DFT results

Within rev-vdW-DF2, I atom transfer from adsorbed AlHI₂ to the Al-terminated NiAl(100) surface, leaving AlHI* (remark: the saddle has no imaginary mode on a rigid slab; an earlier saddle may be higher) is found to have a d(Al–I) at the transition state for the bond being cleaved of 3.61 Å, a total net Bader charge of the adsorbed species in the TS geometry of -1.25 e and a change in forward activation energy on including zero-point energy of -0.01 eV.
the reaction AlI3* → AlI2* + I* on Al-terminated γ-TiAl(110) precovered with 8.8 Cl per nm² (supercell area of 1.37 nm²) was studied in rev-vdW-DF2 (remark: the layer has a lower arrangement that the search missed; the surface itself rearranges; the layer rearranges into a higher form than its reference, and a lower one may exist; the search may have missed a lower arrangement of the layer; may include a further rebuilding of the surface; the layer is metastable), where its d(Al–I) at the transition state for the bond being cleaved equals 4.11 Å, its ν_imag of the transition state (magnitude, slab frozen) equals 19 cm-1, its total net Bader charge of the adsorbed species in the TS geometry equals 0.16 e and its change in forward activation energy on including zero-point energy equals -0.01 eV.
the reaction AlFI2* → AlFI* + I* on Al-terminated Ni2Al3(10-11) was studied in rev-vdW-DF2, where its d(Al–I) at the transition state for the bond being cleaved equals 3.62 Å, its ν_imag of the transition state (magnitude, slab frozen) equals 34 cm-1, its total net Bader charge of the adsorbed species in the TS geometry equals -1.56 e and its change in forward activation energy on including zero-point energy equals -0.01 eV.